Compound	Symmetry	System	Functional	Remark	Result
V₈W	I4/mmm	-	HSE06	-	density of electronic states g(E) within roughly 0.2 eV on either side of the Fermi level 1.126 states/eV per atom
SnSe₂	-	Bi at the Se position in a sheet, 1 in every 24 substituted	r²SCAN	-	substitution energy 2.07 eV
ordered In₀.₂₅Ga₀.₅Al₀.₂₅P₀.₅As₀.₅	Fmm2	-	HSE06	-	calculated band gap 1.83 eV
SrO₂	Cmcm	K at the Sr position, 1 in every 12 substituted	r²SCAN	-	substitution energy 4.04 eV
ordered Al₀.₅Ga₁.₅SiO₅	Cm	-	r²SCAN	doubtful: two programs disagree under PBEsol	hole effective mass (harmonic mean over directions) 2.018 m0
MgPd₂Cu	P4/mmm	-	r²SCAN	-	density of electronic states g(E) within roughly 0.4 eV on either side of the Fermi level 0.247 states/eV per atom
B2 FeAl	-	Ir at the Fe position, 1 in every 16 substituted	LDA	doubtful: it includes the strain energy of another functional's geometry	substitution energy 0.49 eV
HgGeSe	P3m1	-	LDA	-	density of electronic states g(E) within roughly 0.4 eV on either side of the Fermi level 0.236 states/eV per atom
Sc₅PdGa₄	P4/mmm	(110)-oriented surface, 7.0 Å thick layer	r²SCAN	-	⟨dNN⟩ 2.849 Å; slab thickness between the outermost nuclei 5.108 Å; shortest interatomic contact 2.646 Å
Y₃CoAl₃Sn₂	P-62m	-	PBEsol	-	wavenumber of the lowest-lying optical phonon at the Brillouin zone centre (negative if imaginary) 108.1 cm⁻¹
Sr6PdNi	P-31c	Li substituting for Pd, 1 in 4	r²SCAN	-	cell length a 7.436 Å; unit-cell parameter c 14.50 Å; average distance from the dopant site to its 6 nearest neighbors 3.337 Å; ΔV/V (per-atom volumes) 2.641 %
Pb₃Ti₂SnO₉	Pmm2	neutral vacant O site (site 3 of 6), 30-atom supercell, referenced to the pure elements	HSE06	doubtful: it includes the strain energy of another functional's geometry	defect formation enthalpy ΔHf 5.22 eV
ordered W₀.₅Mo₀.₅Al	P4mm	neutral W-on-Mo antisite defect, 32 atoms/cell	r²SCAN+SOC	-	density of electronic states g(E) within roughly 0.4 eV on either side of the Fermi level 0.475 states/eV per atom
ordered SrPd₂In₀.₇₅Ga₀.₂₅	Fmm2	-	r²SCAN	-	ΔHf -0.71 eV/atom
SnGeSe₃	P-31m	Al at the Sn position, 1 in every 6 substituted	MACE-MPA-0 (machine-learned potential)	doubtful: it includes the strain energy of another functional's geometry	substitution energy -1.05 eV
HfMoSi	P-62m	(10-10) surface, 12.1 Å film	HSE06	-	electron work function 4.12 eV